Simulation summary

[r²SCAN] silver indium gallium antimonide (Ag3In3GaSb) (Pm): mean distance from the Ga site to its 10 nearest neighbours = 3.138 Å